Simulation summary

We ran r²SCAN on a neutral In vacancy in Y3RhIn5 in P-62m (site 2d at 1/3 2/3 0.5, In-rich) and found that its E_form is 1.75 eV.
We ran r²SCAN on the neutral Rh vacancy in Rh1 Sb1 in Pnma, no. 62 (under rhodium-rich conditions) and found that its E_form is 1.12 eV.